DFT results

LaFe$_{2}$PaO$_{8}$ (space group I-4m2) by hybrid DFT (HSE06) -> theoretical E$_{gap}$ 1.78 eV